formula  symmetry  method  result
Li3SrMnN3  R-3  r2SCAN meta-GGA  mean phonon frequency (Li) 419 cm-1; mean phonon frequency (Sr) 134 cm-1; mean phonon frequency (Mn) 318 cm-1; mean phonon frequency (N) 453 cm-1
matlockite-type strontium fluorobromide  No. 129  r2SCAN meta-GGA  mean phonon frequency (Sr) 124 cm-1; mean phonon frequency (Br) 99 cm-1; mean phonon frequency (F) 247 cm-1
YFe6Ga6  Immm  r2SCAN meta-GGA  mean phonon frequency (Y) 156 cm-1; mean phonon frequency (Fe) 220 cm-1; mean phonon frequency (Ga) 156 cm-1
zinc blende boron arsenide  -  r2SCAN meta-GGA  mean phonon frequency (B) 637 cm-1; mean phonon frequency (As) 242 cm-1